{"compound": "In₄AlAs₅ (indium aluminum arsenide)", "space_group": "Cm, #8", "system": "(100) biaxial strain, ε = -1.5%", "method": "MACE-MPA-0 (machine-learned potential)", "volume [Å³/atom]": 27.8}
{"compound": "Sc2YAlN4", "space_group": "Cm", "method": "PET-OMAD-S+D3(BJ) (machine-learned potential)", "volume [Å³/atom]": 11.0}
{"compound": "AgAu₃Bi₄O₈ (silver gold bismuth oxide)", "space_group": "R3̄m, #166", "method": "DFT-HSE06", "theoretical band gap [eV]": 1.62}
{"compound": "Zr2V2C3N", "space_group": "R-3m", "system": "on the lattice of Ti2V2C3N", "method": "vdW-DF2", "density of states within about 0.2 eV of the Fermi level [states/eV per atom]": 0.435}
{"compound": "Fe₂PdMn₆ intermetallic", "space_group": "C2/m, #12", "system": "(001) biaxial strain, ε = -0.8%", "method": "DFT-r2SCAN", "remark": "not the ground state; doubtful", "net moment [μB/atom]": 0.27}
{"compound": "LuSe₂ (lutetium selenide)", "space_group": "Pmmn, #59", "system": "uniaxially strained by +3% along [100]", "method": "PET-OMat-S (machine-learned potential)", "remark": "doubtful: the cells may differ in a second way, such as a distortion that only some of them made, so their differences needn't come from the stated change", "energy relative to the unstrained cell [meV/atom]": -6.900, "uniaxial stress, positive in tension [GPa]": 2.067}
{"compound": "Hf₂Sn₃S₄Se₆", "space_group": "P3m1, #156", "system": "(0001) biaxial strain, ε = +1.5%", "method": "r²SCAN+D3(BJ)", "theoretical smallest direct gap [eV]": 1.427}
{"compound": "Rb2VSeCl5", "space_group": "I4mm", "method": "DFT-PBEsol", "remark": "doubtful", "mean electron mass [m_e]": 2.35}
{"compound": "Sc2IrCu", "space_group": "Fm-3m", "method": "DFT-r2SCAN", "bulk modulus [GPa]": 135}
{"compound": "W₃Ag₂Ni intermetallic", "space_group": "P4/mmm, #123", "method": "DFT-r2SCAN", "volume [Å³/atom]": 15.2}
{"compound": "CrVZrN₃ (chromium vanadium zirconium nitride)", "space_group": "P3m1, #156", "method": "DFT (LDA)", "density of states within about 0.2 eV of the Fermi level [states/eV per atom]": 0.552, "spin polarisation near the Fermi level [%]": 2.76, "shear modulus (Hill average) [GPa]": 162.2, "Young's modulus (Hill average) [GPa]": 412.3, "elastic constant C11 [GPa]": 519.0, "elastic constant C12 [GPa]": 186.1}
{"compound": "Nb₂WCo₅ intermetallic", "space_group": "Imm2, #44", "system": "cell parameters taken from Nb₂WMo₅", "method": "DFT-PBEsol", "density of states within about 0.2 eV of the Fermi level [states/eV per atom]": 1.492, "spin polarisation near the Fermi level [%]": -40.05, "largest spin moment on one atom [μB]": 1.580}
{"compound": "MoCd₆ intermetallic", "space_group": "Fm3̄m, #225", "method": "SCAN+rVV10", "remark": "doubtful", "density of states within about 0.2 eV of the Fermi level [states/eV per atom]": 0.372, "spin polarisation near the Fermi level [%]": -68.15, "largest spin moment on one atom [μB]": 0.261}
{"compound": "NbIrAgAl intermetallic", "space_group": "P4₂/mmc, #131", "method": "DFT-HSE06", "theoretical band gap [eV]": 0.00}
{"compound": "ZrAg2Ga", "space_group": "Fm-3m", "method": "MACE-MPA-0 (machine-learned potential)", "volume [Å³/atom]": 18.1}
{"compound": "Hg3S2Se", "space_group": "P63mc", "system": "at 2 GPa", "method": "MACE-MPA-0 (machine-learned potential)", "volume [Å³/atom]": 27.3}